## F-decorated O vacancy near the interface of amorphous HfO₂ on amorphous InGaZn₄O₇, depth in a-HfO₂ = 1.0 Å, relative to interface 1
HSE06 hybrid DFT results
remark: one site in one model; the defect moves or rebonds away from this site; a lower structure may be missing; not checked against measurements
binding energy relative to interstitial F 4.1 Å into amorphous HfO₂, bound positive, Fermi level at the amorphous InGaZn₄O₇ valence band edge: 0.27 eV
binding energy versus interstitial F 4.1 Å into amorphous HfO₂, positive if bound, EF at the center of the a-InGaZn₄O₇ band gap: 0.27 eV